compound, space group, system, theory, remark, result
Ca2TiVO6, P4/mmm, -, LDA, doubtful, density of states at the Fermi energy 0.233 states/eV per atom; largest atomic spin magnetic moment 0.000 μ_B
SnPb2Hg, Cm, -, LDA (VWN), -, density of states at the Fermi energy 0.495 states/eV per atom; mean magnitude of the group velocity on the Fermi surface 10.31 10⁵ m/s
Pb2Zn2Ru3Fe, I4mm, at the lattice parameters of FeRu3Zn2Ge2, PBE, -, density of states at the Fermi energy 0.851 states/eV per atom; degree of spin polarisation around EF -50.59 %; largest atomic spin magnetic moment 1.930 μ_B
ZrPbS, P4/nmm, at 1 GPa, PBEsol, doubtful, density of states at the Fermi energy 0.370 states/eV per atom
MoVSe3S, P3m1, -, r²SCAN+rVV10, -, density of states at the Fermi energy 0.076 states/eV per atom; degree of spin polarisation around EF -44.94 %; largest atomic spin magnetic moment 1.060 μ_B
Ru, Im-3m, -, PBEsol, -, density of states at the Fermi energy 1.951 states/eV per atom
MoN, P6_3/mmc, (0001) in-plane biaxial strain of -2%, PBEsol, -, "density of states at the Fermi energy 0.357 states/eV per atom; elastic strain energy 20.27 meV/atom; average in-plane normal stress (+ tensile, − compressive) -16.59 GPa"
Cs2ZrF4I2, P4/mmm, on the lattice of Cs2ZrF4Br2, vdW-DF-C09, -, density of states at the Fermi energy 0.436 states/eV per atom